mBJ run on I6 Ni1 Sn1 in R3 finished: maximum local spin moment = 1.512 μ_B
PBE+D3(BJ) run on ordered Hg₀.₅Zn₀.₅S in P3m1, -0.5% equibiaxial strain in (101̄0) finished: strain energy per atom = 0.329 meV atom⁻¹, mean in-plane stress (negative in compression) = -0.459 GPa
DFT (PBE) run on ordered Al₀.₆₂₅Ga₀.₃₇₅N in P4̄, -1.2% equibiaxial strain in (100) finished: c-axis lattice parameter = 8.806 Å, D_calc = 4.333 g/cm³, mean nearest-neighbour (NN) spacing = 1.908 Å, smallest first-neighbour distance of aluminum = 1.894 Å, largest Al–ligand distance in the first coordination shell = 1.904 Å, out-of-plane strain ε_⊥ for the (100) orientation = 1.227 %
DFT (PBEsol) run on NiAs-type PtSn in P6₃/mmc, uniaxial strain ε = -3% along [112̄0] finished: c-axis lattice parameter = 5.455 Å, D_calc = 13.10 g/cm³, mean nearest-neighbour (NN) spacing = 2.731 Å, smallest first-neighbour distance of tin = 2.734 Å, largest Sn–ligand distance in the first coordination shell = 2.739 Å, mean transverse strain ε_trans = 1.165 % [experiment: unstrained PtSn (NiAs type (B8), P63/mmc): a = 4.111, c = 5.439 Å (X-ray diffraction); unstrained PtSn (niggliite, nickeline group, P63/mmc): density = 13.18 g/cm³]
SevenNet-0+D3(BJ) (machine-learned potential) run on germanium tetrabromide in P4̄3m, +4.5% equibiaxial strain in (001), other strain components zero finished: strain energy per atom = 4.525 meV atom⁻¹, mean in-plane stress (negative in compression) = 0.357 GPa
PET-OMat-S (machine-learned potential) run on Al1 Au1 Hf1 in F4̄3m finished: mean atomic volume = 20.7 Å3/atom
DFT-LDA run on magnesium metasilicate in C2/m, +3% equibiaxial strain in (100) finished: lowest optical-branch frequency at the BZ center (negative for an imaginary mode) = 159.6 1/cm
rigid-ion Morse (force field) run on O9 Sr3 Ti2 Zr1 in P4/mmm, +1% equibiaxial strain in (110) finished: strain energy per atom = 2.662 meV atom⁻¹, mean in-plane stress (negative in compression) = 3.246 GPa
MEAM (force field) run on Co3 Mn1 in P2/m finished: lowest optical-branch frequency at the BZ center (negative for an imaginary mode) = -40.60 1/cm
vdW-DF-cx run on Si4 Ta1 Ti2 Zr1 in Pmmm finished: computed VBM–CBM gap = 0.00 eV
r2SCAN meta-GGA run on ordered AsGa₀.₅Al₀.₅N₂ in P3m1 (remark: without LO-TO splitting) finished: maximum zone-center phonon frequency (no LO-TO splitting) = 857 1/cm
WC run on Ba2IrO4 in I4/mmm, +3% uniaxial strain along [100] finished: density of electronic states g(E) within roughly 0.2 eV on either side of the Fermi level = 0.487 states/eV per atom
DFT-LDA run on Al1 C1 Nb1 Ti1 in P3̄m1 finished: density of electronic states g(E) within roughly 0.2 eV on either side of the Fermi level = 0.299 states/eV per atom
DFT (PBEsol) run on MgCdCl4, sheet, -1% uniaxial strain in its plane, at right angles to a shortest lattice vector finished: strain energy per atom = 0.437 meV atom⁻¹, uniaxial membrane stress (negative in compression) = -0.331 N/m
DFT (PBEsol) run on Ag2PbHfS4 in C2/m finished: formation energy = -0.70 eV per atom
PET-MAD-S 1.6 (machine-learned potential) run on Cl1 P1 Rb4 in P6̄m2 finished: formation energy = -0.87 eV per atom